Simulation summary

(101) surface of α-cristobalite SiO2 with 4.9 Q³ silanols/nm², band of the bend of OH bonded to Si (mixed with the symmetric Si-O stretch of OH bonded to Si; the 6th highest in wavenumber of 6 such; one mode per cell) at the reacting site before the step Si-O-H* + HfCl4 → Si-O-HfCl3* + HCl (earlier: SiCl4 binds at O-H and loses Cl as HCl, then H2O replaces the grafted group's Cl with OH, releasing HCl (three times)), in-plane cell area of 1.6 nm² | r2SCAN+rVV10 | share of the named motion in the band: 48 %
tetragonal rutile tin dioxide, point defect Ru_Sn, charge 0, spin 1, about D2h symmetry, nucleus: Sn with 6 O at 2.05 to 2.10 Å, 3.7 Å from the atom with the most spin, mean of 4 alike | PBEsol on HSE06 geometries (remark: the isotropic part lacks core polarization) | isotropic ¹¹⁹Sn hyperfine coupling a: -19.2 MHz | axial ¹¹⁹Sn hyperfine coupling b (A∥ = a + 2b): -2.24 MHz
amorphous In-Ga-Zn-O (In:Ga:Zn = 3:2:1), O atom (bonded to 1 In, 1 Ga and 1 Zn; 3.41 Å from the defect) at interstitial H (charge -1; as a hydroxyl; nearest metals Ga at 2.3 Å, Zn at 2.6 Å, In at 2.7 Å, Ga at 2.7 Å and Ga at 3.0 Å) | LAK on r2SCAN geometries (remark: such values missed their lab check; a learned potential made the glass; it may ionize in a larger cell; metals trap two of the electrons, and in HSE06 such forms are almost never as stable as charge +1) | quadrupole coupling C_Q of ¹⁷O: 3.80 MHz
gas-phase ligand exchange MoHCp(CO)3 + AlCl3 → MoCpCl(CO)3 + AlHCl2 | ωB97X-D3(BJ) | activation entropy at 298 K and 1 bar (from separated reactants, singlet path): -166.7 J/(mol K) | zero-point contribution to the activation enthalpy (from separated reactants, singlet path): 0.4 kJ/mol
W atom dissolved interstitially in amorphous W64B20N16, largest-void insertion with ionic relaxation, mean of the per-site values | PBEsol on r2SCAN geometries (remark: the same calculation in r2SCAN missed its lab check; a learned potential made the glass; other atoms move most in some hops; single hops understate the barrier to diffusion) | barrier of the easiest single hop: 2.47 eV | solution energy at the easiest hop's saddle (against bulk W): 2.94 eV
indium zinc oxide (amorphous, 2 In per 1 Zn), O atom (bonded to 2 In and 2 Zn; 2.81 Å from the defect) at interstitial H (charge -1; as H on metal; nearest metals In at 1.9 Å, In at 1.9 Å, In at 2.5 Å, In at 3.1 Å and In at 3.4 Å) | r2SCAN (remark: such values missed their lab check; a learned potential made the glass; the structure isn't a minimum in HSE06; usually not the lowest form at this charge; includes a lasting rearrangement of the glass) | quadrupole coupling C_Q of ¹⁷O: -2.58 MHz | field-gradient asymmetry η: 0.39
Al(C2H5)3 on Al/Ni-terminated NiAl(110) with 2.1 preadsorbed PF3 per nm², in-plane cell area 0.94 nm² | rev-vdW-DF2 (remark: this method missed its lab check on clean surfaces) | adsorption energy (negative if bound): -1.11 eV | change in adsorption energy from the clean surface (positive if weaker): 0.09 eV
hydroxylated monoclinic HfO2(-111), with 2.3 terminal OH and 2.3 bridging OH per nm², N atom (in C12H30N4W; bonded to 2 C and W, and to Hf of the surface; N-C 1.47 to 1.48 Å, N-W 2.17 Å, N-surface Hf 2.47 Å) of reacted W(NtBu)2(NMe2)2 (turned into C12H31N4OW (with OH from the slab, on Hf and O)), coverage 0.57 per nm² | HSE06 ΔSCF on r2SCAN+rVV10 geometries (remark: not checked against measurements; other products may be lower) | core-level N 1s binding-energy shift (relative to N bonded to 2 C and W in gaseous W(NtBu)2(NMe2)2): -0.32 eV
gallium zinc oxide (amorphous, 1 Ga per 1 Zn), Ga atom (bonded to 4 O at 1.81 to 1.89 Å) (the lower in coupling of 2 such), pristine, quenched model 6 | LAK on r2SCAN geometries (remark: such values missed their lab check; a learned potential made the glass) | quadrupole coupling C_Q of ⁷¹Ga: -20.7 MHz
amorphous InGaZnO4 with 6.9 OH per nm², band of the O-H stretch of OH bonded to Ga (one mode per cell) at the reacting site before the step O-H* + WF6 → O-WF5* + HF, 1.2 nm² cell | r2SCAN+rVV10 (remark: not checked against measurements; one small patch, and a learned potential made the glass) | infrared intensity (per cell, field normal to the surface): 7.9 km/mol
triclinic ordered GeSe0.25S0.75 in P-1, no. 2, point defect P_S, alloy with ordered site occupancy, 2i crystallographic site with 3 adjacent germanium atoms, 2.44 Å away on average | r2SCAN+rVV10 with HSE06 band edges (remark: may be too deep; only probably shallow; this method missed its lab check) | transition level above valence band (0/-1): 0.07 eV | transition level below conduction band (0/-1): 1.55 eV
held-flat layered hexagonal AlN with P on the anion site at 8.33% occupancy, fully relaxed Al48P4N44 supercell | LDA (remark: not checked against measurements) | energy relative to the wurtzite phase: 320.6 meV per formula unit
amorphous In-Ga-Zn-O (In:Ga:Zn = 5:1:3), In atom (with a share of the trapped electrons; neighbours O at 2.16, 2.23, 2.24, 2.25 and 2.52 Å; nearest metal Zn at 2.75 Å; 2.0 Å from the defect) at an O vacancy (charge 0; the missing O was bonded to 3 In and 1 Zn; nearest metals Zn at 1.7 Å, In at 2.0 Å, In at 2.2 Å, In at 2.8 Å and Zn at 3.0 Å) | r2SCAN (remark: a learned potential made the glass; it may ionize in a larger cell) | gain of s electrons in the atom's sphere (relative to the same atom without the defect): 0.10
Ge-Ge bond cleavage by F⁻ in the germanium cluster model Ge(OH)F2-GeH3 in water, 3 extra explicit H2O, [etchant] = 1 M, associative alternative to the lowest pathway found | ωB97M-V/C-PCM//B3LYP-D4 (remark: this method missed its lab check; the vibrations don't confirm a saddle; ωB97M-V's barriers for Ge and SiGe are far above those from measured etch rates) | Gibbs energy barrier at 25 °C (largest rise from the reactants or any minimum reached first): 128.5 kJ/mol
oxygen vacancy with incorporated nitrogen near the interface between amorphous Al2O3 and the amorphous InGaZnO4 beneath it, a-InGaZnO4 side of interface 2, d = 0.7 Å | HSE06 (remark: one site in one model; the passivant doesn't stay bonded at the defect) | net spin moment (charge state +4): 1 μB | length of the N atom's shortest bond, to O (charge state +4): 1.301 Å | intrinsic atomic orbital (IAO) charge of the N atom (charge state +4): 0.11 e | largest Hirshfeld spin of one atom, on N (charge state +4): 0.56 μB
pristine (0001) facet of α-phase Al2O3, surface Al atom (bonded to 3 O, and to Cl of the adsorbate; 0.4 Å above the adsorbate-free surface's top heavy atom; one of 3 alike) beside intact adsorbed GaCl3, adsorbate coverage of 0.73 per nm² | r2SCAN ΔSCF on r2SCAN+rVV10 geometries (remark: its lab check passed, but had no case like this; its calibration, in a metal, may not carry over) | core-level Al 2p3/2 binding energy (from the vacuum level of the adsorbate-free surface, calibrated to one measured line): 79.11 eV
substitutional S on the O site near the interface of amorphous HfO2 on monolayer MoS2, within a-HfO2, 0.9 Å beyond interface 2, first shell of 3 Hf | HISS (remark: one site in one model; a nearby site is lower; a lower state of another sort isn't counted; includes a wider rearrangement of the stack; not converged with the cell's size; an unsure charge correction; the same calculation in HSE06 missed its lab check) | transition level above valence band of monolayer MoS2 (+6/+2): 1.59 eV
hydrogenated amorphous silicon (a-Si:H) containing 10% hydrogen (H12Si108 supercell), one H2 molecule, at one cell's bottleneck, in a ring of 13 Si atoms, centred 1.4 Å from the nearest atom of the undisturbed glass, closest contact H to H 1.62 Å | transition-state theory on r2SCAN+rVV10 (remark: not checked against measurements; a learned potential made the glass; for the intact gas, which may also react with the glass; uncertain by an order of magnitude or more; a real film may be far more permeable) | log10 of the permeability in mol/(m s Pa) (that cell's, dilute gas, 25 °C): -28.5 | log10 of the permeability in mol/(m s Pa) (that cell's, dilute gas, 200 °C): -22.6 | log10 of the permeability in mol/(m s Pa) (that cell's, dilute gas, 400 °C): -19.6
ordered Hf0.5Zr0.5O2 in Pc, no. 7, point defect Ag_Hf, polar orthorhombic phase, Hf and Zr in alternate (001) planes, charge 0, spin 1/2, about C1 symmetry, nucleus: Hf with 7 O at 2.09 to 2.25 Å, 3.79 Å from the atom with the most spin | HSE06 | net spin on the atom (in its Voronoi cell): 0.001 electrons | net d spin on the atom (in its PAW sphere): 0.001 electrons
amorphous Ga-Zn oxide (Ga:Zn = 5:1), O atom (bonded to 3 Ga at 1.88 to 1.89 Å), defect-free, quenched sample 5 | LAK on r2SCAN geometries (remark: such values missed their lab check; a learned potential made the glass) | quadrupole coupling C_Q of ¹⁷O: 5.70 MHz
interstitial F at the coincidence interface of C54 TiSi2(001) with N-terminated wurtzite AlN(000-1), a single solute atom per 0.79 nm², 4:9 in-plane cell ratio, misoriented by 0.1°, AlN strained 2.5%/1.9%, shortest axis taken as a and longest as c | PBEsol (remark: the same calculation in r2SCAN missed its lab check; an idealized interface, with no sites tried inside the AlN; the fracture surfaces are metastable; a lower, rearranged form on a fracture surface isn't counted; the conductor would break within itself first; includes a transfer of charge that parted faces wouldn't have) | Rice-Wang change in the work of separation per solute atom (negative if embrittling) (solute on the AlN fracture surface): 1.12 eV
gas-phase formation of AlH2(C2H5) and BH2CH2CH3 from AlH(C2H5)2 and BH3 via ligand exchange | r2SCAN-D4//ωB97X-D3(BJ) (remark: not checked against measurements) | reaction enthalpy at 298 K: -22.8 kJ/mol
the reaction Co(CO)3(NO)* → Co(CO)3* + NO* on Al/Co-terminated CoAl(110) precovered with 2.2 CH3CH(CH2)CH3 per nm², 0.91 nm² cell | harmonic transition-state theory on optB88-vdW//rev-vdW-DF2 (remark: the same calculation in rev-vdW-DF2 missed its lab check on clean surfaces' barriers; the layer rearranges into a higher form than its reference, and a lower one may exist; the barrier may be far too high, as the top wasn't joined to the reactant; no saddle, as the path falls straight to the products; may be too fast, as any rise to the separated fragments isn't counted) | log10 of the reaction probability per collision from the gas (300 °C, if the layer doesn't block it): 0.0
cleavage of the Si–O bond by HF in water for the SiH(GeH3)2-OH cluster model of SiGe, with 3 extra explicit water molecules and 1 M etchant, via an associative route | ωB97M-V/C-PCM//B3LYP-D4 (remark: this method missed its lab check) | Gibbs energy of the reactant complex relative to the separated reactants (25 °C): 28.2 kJ/mol | Gibbs energy of the first transition state relative to the separated reactants (Si-F forms and 2 H transfers, 25 °C): 60.5 kJ/mol | Gibbs energy of the intermediate relative to the separated reactants (adduct, 25 °C): 61.5 kJ/mol | Gibbs energy of the second transition state relative to the separated reactants (Si-O breaks and 2 H transfers, 25 °C): 66.5 kJ/mol | Gibbs energy of the product complex relative to the separated reactants (25 °C): 12.4 kJ/mol
isolated Ta adatom at the B-type step (triangular microfacet) on Hf(0001) | transition-state theory on RPBE with PBEsol's prefactor (remark: the same calculation in r2SCAN+rVV10 missed its lab check on barriers; the adatom is metastable, as it's lower once it enters or rearranges the surface; only a scale, as the barrier is under 3 kT) | rate per path of hopping on the terrace (25 °C): 2e+11 s⁻¹ | rate per path of hopping on the terrace (100 °C): 2.9e+11 s⁻¹ | rate per path of hopping on the terrace (250 °C): 4.4e+11 s⁻¹ | rate per path of hopping on the terrace (400 °C): 5.6e+11 s⁻¹
clean Si(001)-2x1, rebonded SB-stepped, reaction C2H2(g) → C2H2* (addition to dangling bonds; one C atom bonds to each site) at two neighbouring rebonded atoms at a step's foot (bare Si and bare Si), A = 4.73 nm² per surface cell | HSE06-D3(BJ)//r2SCAN+rVV10 (remark: r2SCAN+rVV10 missed its lab check on barriers; a barrierless path may exist; a higher saddle may lie on the way; a lower path may exist; the saddle may be that of another motion; the steps were kept buckled, though a level form with spins is lower in some methods) | transition-state energy (relative to the separated reactants): -0.79 eV
pristine ruthenium (0001) substrate, Cl atom (bonded to Si) of intact adsorbed SiMeCl3, adsorbate coverage of 0.99 per nm² | r2SCAN+rVV10 (remark: at best metastable, as a reacted form is lower) | bond length Cl-Si: 2.03 Å | height above the adsorbate-free surface's top heavy atom: 5.5 Å
(10-10) surface of AlN with one NH2 group bound to each outermost aluminum atom and one hydrogen atom to each outermost nitrogen atom, Cl atom (bonded to Mo; Cl-Mo 2.54 Å) of intact adsorbed MoO2Cl2, adsorbate coverage of 1.08 per nm² | r2SCAN ΔSCF on r2SCAN+rVV10 geometries (remark: its lab check passed, but had no case like this) | core-level Cl 2p3/2 binding energy (from the vacuum level of the adsorbate-free surface, calibrated to one measured line): 202.04 eV
amorphous Ga-Zn oxide (Ga:Zn = 2:1), O atom (bonded to 2 Ga; to 2 Ga and 1 Zn without the defect; 1.68 Å from the defect) at interstitial H (charge +1; as a hydroxyl; nearest metals Ga at 2.3 Å, Ga at 2.4 Å, Ga at 2.6 Å, Ga at 3.3 Å and Ga at 3.3 Å) | HSE06 on r2SCAN geometries (remark: such values missed their lab check; a learned potential made the glass) | quadrupole coupling C_Q of ¹⁷O: -5.17 MHz
MgZnO2 (Pmc21) with 12.5% of the Mg sites occupied by Sb (2.6×10²¹ cm⁻³), ordered alloy, charge-neutral dopants repeated periodically, cell at the pristine-host r2SCAN lattice, dopant site symmetry m (Cs), spin-orbit omitted | TASK on r2SCAN geometries (remark: not checked against measurements; the host is distorted throughout the cell; another form is close in energy, and other methods may prefer it; the conduction band edge is ill-defined) | shift on doping of the lowest level into which the conduction band edge splits (minority spin): -3.239 eV | spectral weight of the lowest level into which the conduction band edge splits (minority spin): 21 % | shift on doping of the second-lowest level into which the conduction band edge splits (minority spin): 0.670 eV | spectral weight of the second-lowest level into which the conduction band edge splits (minority spin): 72 %
molybdenum in Im-3m, no. 229, ordered alloy with ruthenium at a site fraction x = 1/16 on the molybdenum sublattice, uncharged Mo15Ru ordered cell, symmetry Pm-3m, pulled along [100] under uniaxial stress | RPBE (remark: not checked against measurements; earlier instabilities weren't tested) | ideal tensile strength (first peak of the true stress): 23.6 GPa | engineering tensile strain at the peak stress: 12.5 % | change in the ideal tensile strength from the pure host's: -13.9 %
Si3Ge (space group P-4m2) in which Zn replaces 2.08% of the Si atoms (7.5×10²⁰ cm⁻³), ordered alloy host, neutral dopants in a periodic supercell, site with 2 Si and 2 Ge neighbors, lattice fixed at undoped r2SCAN values, C2v site, without spin-orbit coupling | TASK on r2SCAN geometries (remark: not checked against measurements; another form is close in energy, and other methods may prefer it) | shift of the valence band edge on doping (aligned at the host's cores): 0.259 eV | spectral weight kept by the valence band edge: 86 % | share of the valence band edge on Zn: 5.7 % | shift of the conduction band edge on doping (aligned at the host's cores): 0.087 eV | spectral weight kept by the conduction band edge: 97 % | share of the conduction band edge on Zn: 0.9 %